Simulation summary

| Crystal | Space group | Case | Functional | Result |
|---|---|---|---|---|
| Ba2LaTaO6 | R-3 | - | optB88-vdW | calculated largest Eg near the Fermi energy 3.680 eV; calculated HOMO-LUMO gap 3.680 eV |
| In₂Ga₅Sb₇ | P1, #1 | point defect V_Ga[0] (site 5 of 5), 28 atoms/cell | HSE | calculated largest Eg near the Fermi energy 0.427 eV; calculated HOMO-LUMO gap 0.000 eV |
| Hf₂Sn₂S₅Se₃ | Pm, #6 | point defect Te_S (site 3 of 5), 10% Te doping | revPBE0 | calculated largest Eg near the Fermi energy 1.558 eV; calculated HOMO-LUMO gap 1.558 eV |
| Ba₂MgGe₂O₇ | P4̄2₁m, #113 | point defect B_Ge, substitution level 1/4 | HSE | calculated largest Eg near the Fermi energy 2.882 eV; calculated HOMO-LUMO gap 2.159 eV; net spin magnetic moment per cell 1 Bohr magnetons; highest spin moment of any atom 0.637 Bohr magnetons |
| BiTeO₄ | Cc, #9 | point defect V_O[0] (site 8 of 8), 24 atoms/cell | HSE | calculated largest Eg near the Fermi energy 2.837 eV; calculated HOMO-LUMO gap 2.837 eV |
| Ba5Sb4 | P21/c | K substituting for Ba (site 1 of 3), 1 in 20 | HSE | calculated largest Eg near the Fermi energy 0.663 eV; calculated HOMO-LUMO gap 0.000 eV |
| Zn₆S₅Se | C222, #21 | - | HSE | calculated largest Eg near the Fermi energy 3.070 eV; calculated HOMO-LUMO gap 3.070 eV |
| Ba2SrHf2O7 | I4/mmm | Ca substituting for Ba, 1 in 4 | r²SCAN | calculated largest Eg near the Fermi energy 4.243 eV; calculated HOMO-LUMO gap 4.243 eV |